Within DFT-r2SCAN, PtAu15 (space group P-6m2) is found to have a CIELAB lightness L* of 81, a redness (a*) of 3, a CIELAB b* (+ yellow, − blue) of 6 and a CIELAB chroma C* of 7. Within DFT-r2SCAN, Sc4CuAgGa2 (space group R-3m) is found to have a CIELAB lightness L* of 74, a redness (a*) of -1, a CIELAB b* (+ yellow, − blue) of 5 and a CIELAB chroma C* of 5. In5Ga2Bi2 (space group Cmce) was studied in r2SCAN+rVV10, where its CIELAB lightness L* equals 92, its redness (a*) equals 0.00, its CIELAB b* (+ yellow, − blue) equals 1 and its CIELAB chroma C* equals 1. Within DFT-r2SCAN, Sc4Fe7Ge6 (space group Im-3m) is found to have a CIELAB lightness L* of 76, a redness (a*) of 0.00, a CIELAB b* (+ yellow, − blue) of 7 and a CIELAB chroma C* of 7. Within DFT-r2SCAN, Ca10Sn6F (space group I-42m) is found to have a CIELAB lightness L* of 78, a redness (a*) of -5, a CIELAB b* (+ yellow, − blue) of 1 and a CIELAB chroma C* of 5. PtZn5 (space group P-62m) was studied in DFT-r2SCAN, where its CIELAB lightness L* equals 79, its redness (a*) equals 4, its CIELAB b* (+ yellow, − blue) equals -4 and its CIELAB chroma C* equals 5. Within DFT-r2SCAN, ScZrAl2 (space group P4/mmm) is found to have a CIELAB lightness L* of 76, a redness (a*) of -1, a CIELAB b* (+ yellow, − blue) of 2 and a CIELAB chroma C* of 2. Within DFT-r2SCAN, Ca2Rh5B2Bi (space group P4/mbm) is found to have a CIELAB lightness L* of 76, a redness (a*) of 1, a CIELAB b* (+ yellow, − blue) of 7 and a CIELAB chroma C* of 7. Within r2SCAN+rVV10, Sr2Rh3CuBi4 (space group P-4m2) is found to have a CIELAB lightness L* of 73, a redness (a*) of 0.00, a CIELAB b* (+ yellow, − blue) of 17 and a CIELAB chroma C* of 17. Within DFT-r2SCAN, Ni3ZnB2 (space group C2/m) is found to have a CIELAB lightness L* of 77, a redness (a*) of -1, a CIELAB b* (+ yellow, − blue) of 5 and a CIELAB chroma C* of 5. La3Pt2 (space group R-3) was studied in DFT-r2SCAN, where its CIELAB lightness L* equals 79, its redness (a*) equals 0.00, its CIELAB b* (+ yellow, − blue) equals 18 and its CIELAB chroma C* equals 18. IrPtZn4Si2 (space group P-6m2) was studied in DFT-r2SCAN, where its CIELAB lightness L* equals 72, its redness (a*) equals 0.00, its CIELAB b* (+ yellow, − blue) equals -1 and its CIELAB chroma C* equals 1. Pd2InSi (space group P2_1/c) was studied in DFT-r2SCAN, where its CIELAB lightness L* equals 79, its redness (a*) equals 3, its CIELAB b* (+ yellow, − blue) equals 2 and its CIELAB chroma C* equals 3. La5SbSe4 (space group Immm) was studied in r2SCAN+rVV10, where its CIELAB lightness L* equals 53, its redness (a*) equals -7, its CIELAB b* (+ yellow, − blue) equals 2 and its CIELAB chroma C* equals 7. Within DFT-r2SCAN, Y3AuIn3Ge2 (space group P-62m) is found to have a CIELAB lightness L* of 78, a redness (a*) of -2, a CIELAB b* (+ yellow, − blue) of -2 and a CIELAB chroma C* of 3. Within DFT-r2SCAN, HfCu2Ag (space group Fm-3m) is found to have a CIELAB lightness L* of 72, a redness (a*) of 19, a CIELAB b* (+ yellow, − blue) of 10 and a CIELAB chroma C* of 21. Within DFT-r2SCAN, SrMgAgSi2 (space group I-4m2) is found to have a CIELAB lightness L* of 71, a redness (a*) of -1, a CIELAB b* (+ yellow, − blue) of -1 and a CIELAB chroma C* of 1. Mg6PdZn5 (space group P2/m) was studied in DFT-r2SCAN, where its CIELAB lightness L* equals 93, its redness (a*) equals 1, its CIELAB b* (+ yellow, − blue) equals 2 and its CIELAB chroma C* equals 2. ZrRh6In5 (space group Cmmm) was studied in DFT-r2SCAN, where its CIELAB lightness L* equals 76, its redness (a*) equals -1, its CIELAB b* (+ yellow, − blue) equals -1 and its CIELAB chroma C* equals 1. Within DFT-r2SCAN, NiTe (space group R3m) is found to have a CIELAB lightness L* of 80, a redness (a*) of -2, a CIELAB b* (+ yellow, − blue) of 10 and a CIELAB chroma C* of 10. Sr2Pt3Zn4Sn (space group P-4m2) was studied in DFT-r2SCAN, where its CIELAB lightness L* equals 82, its redness (a*) equals -2, its CIELAB b* (+ yellow, − blue) equals 5 and its CIELAB chroma C* equals 5. Ca2PtZn5 (space group Cmcm) was studied in DFT-r2SCAN, where its CIELAB lightness L* equals 87, its redness (a*) equals -2, its CIELAB b* (+ yellow, − blue) equals 5 and its CIELAB chroma C* equals 5. ZnAs (space group Imm2) was studied in DFT-r2SCAN, where its CIELAB lightness L* equals 75, its redness (a*) equals -5, its CIELAB b* (+ yellow, − blue) equals 13 and its CIELAB chroma C* equals 14. Mg2Zn (space group Pnma) was studied in DFT-r2SCAN, where its CIELAB lightness L* equals 94, its redness (a*) equals 0.00, its CIELAB b* (+ yellow, − blue) equals 0.00 and its CIELAB chroma C* equals 0.00. TaNiRh2 (space group P4/mmm) was studied in DFT-r2SCAN, where its CIELAB lightness L* equals 83, its redness (a*) equals -2, its CIELAB b* (+ yellow, − blue) equals 0.00 and its CIELAB chroma C* equals 2. Within DFT-r2SCAN, La4Rh7P6 (space group Im-3m) is found to have a CIELAB lightness L* of 73, a redness (a*) of 7, a CIELAB b* (+ yellow, − blue) of 11 and a CIELAB chroma C* of 13. Within DFT-r2SCAN, ZrPdCu (space group I4mm) is found to have a CIELAB lightness L* of 74, a redness (a*) of 1, a CIELAB b* (+ yellow, − blue) of 7 and a CIELAB chroma C* of 7. CaYNi2P2 (space group P-3m1) was studied in DFT-r2SCAN, where its CIELAB lightness L* equals 74, its redness (a*) equals -14, its CIELAB b* (+ yellow, − blue) equals 14 and its CIELAB chroma C* equals 19. Zr7Sn (space group Fm-3m) was studied in DFT-r2SCAN, where its CIELAB lightness L* equals 77, its redness (a*) equals -1, its CIELAB b* (+ yellow, − blue) equals -2 and its CIELAB chroma C* equals 2. Within DFT-r2SCAN, Ti2CoPd (space group P4/mmm) is found to have a CIELAB lightness L* of 71, a redness (a*) of -1, a CIELAB b* (+ yellow, − blue) of -7 and a CIELAB chroma C* of 7. ScNiSn2 (space group Cmcm) was studied in DFT-r2SCAN, where its CIELAB lightness L* equals 77, its redness (a*) equals 0.00, its CIELAB b* (+ yellow, − blue) equals -2 and its CIELAB chroma C* equals 2. Within DFT-r2SCAN, Fe3Al (space group R-3m) is found to have a CIELAB lightness L* of 81, a redness (a*) of 0.00, a CIELAB b* (+ yellow, − blue) of 8 and a CIELAB chroma C* of 8.